First-principles data

With DFT-r2SCAN, we obtain for TiNbS4 [C2/m] a root mean square Fermi velocity of 4.85 10⁵ m/s, a plasma frequency for light polarized along a of 2.20 eV, a plasma frequency ωp along b of 4.38 eV, an intraband plasma frequency for c-axis polarisation of 3.91 eV and an average plasma frequency parallel to the layers calculated with r2SCAN of 4.15 eV. Calculations on mitrofanovite Pt3Te4 with DFT-r2SCAN yield a root mean square Fermi velocity of 8.16 10⁵ m/s, a plasma frequency for light polarized along a of 5.31 eV, a plasma frequency ωp along b of 5.31 eV and an intraband plasma frequency for c-axis polarisation of 3.36 eV. Calculations on Ba2TiTaO6 [Fm-3m] with DFT-r2SCAN yield a root mean square Fermi velocity of 3.84 10⁵ m/s, a plasma frequency for light polarized along a of 2.70 eV, a plasma frequency ωp along b of 2.70 eV and an intraband plasma frequency for c-axis polarisation of 2.70 eV. Calculations on TiAl3 [I4/mmm] with DFT-r2SCAN yield a root mean square Fermi velocity of 4.74 10⁵ m/s, a plasma frequency for light polarized along a of 3.77 eV, a plasma frequency ωp along b of 3.77 eV and an intraband plasma frequency for c-axis polarisation of 2.26 eV.